WC run on ZrTaSiGe (Pmmm) finished: density of states N(E) averaged over approximately EF ± 0.2 eV = 0.504 states/eV per atom, average vF = 5.843 10⁵ m/s
r2SCAN meta-GGA run on CaIrO3-type Fe2O3, under biaxial strain of -1.6% in the (001) plane finished: density of states N(E) averaged over approximately EF ± 0.2 eV = 0.285 states/eV per atom, degree of spin polarisation around EF = 60.89 %, maximum local spin moment = 4.101 Bohr magnetons, energy difference ΔE with respect to the unstrained lattice = 5.471 meV/atom, avg. in-plane stress (+ = tension) = -5.337 GPa [experimental value: unstrained Fe2O3 (α, corundum, R-3c): ordered moment 5 μB (for Fe, approximate, neutron diffraction)]
HSE06 hybrid DFT run on Pb2P2O5 (Immm) finished: density of states N(E) averaged over approximately EF ± 0.2 eV = 0.077 states/eV per atom
rVV10 run on A15 Nb3Al (Pm-3n), -1% uniaxial strain along [001] finished: density of states N(E) averaged over approximately EF ± 0.2 eV = 1.506 states/eV per atom
MS1 run on Zr2PdSi2 (Immm) (remark: doubtful: the average over energy may be far from the value at the Fermi level itself, and can even change the other way) finished: density of states N(E) averaged over approximately EF ± 0.2 eV = 0.565 states/eV per atom
r2SCAN meta-GGA run on intermetallic Ta2Nb5 (C2/m) finished: density of states N(E) averaged over approximately EF ± 0.2 eV = 1.350 states/eV per atom
r2SCAN meta-GGA run on hcp Ru (P63/mmc), applied [1-100]–[0001] shear of +2.25% finished: density of states N(E) averaged over approximately EF ± 0.2 eV = 0.790 states/eV per atom, average vF = 6.646 10⁵ m/s, energy difference ΔE with respect to the unstrained lattice = 4.320 meV/atom, shear stress = 4.499 GPa
vdW-DF run on intermetallic WCoRu3 (Cm) finished: density of states N(E) averaged over approximately EF ± 0.2 eV = 1.011 states/eV per atom
r2SCAN meta-GGA run on rubidium ruthenium sulfide RbRuS2 (C2/c), pressurized to 1.5 GPa finished: density of states N(E) averaged over approximately EF ± 0.2 eV = 0.673 states/eV per atom
DFT (PBEsol) run on niobium cobalt telluride NbCo3Te4 (P-43m) finished: density of states N(E) averaged over approximately EF ± 0.2 eV = 0.760 states/eV per atom
LAK run on Fe2ZnSn4 (R-3m) (remark: not the ground state) finished: density of states N(E) averaged over approximately EF ± 0.2 eV = 0.418 states/eV per atom, degree of spin polarisation around EF = -21.07 %, maximum local spin moment = 2.480 Bohr magnetons
rev-vdW-DF2 run on B11 TiAg, under uniaxial strain of +1.6% in the [110] direction, other dimensions fixed finished: density of states N(E) averaged over approximately EF ± 0.2 eV = 0.514 states/eV per atom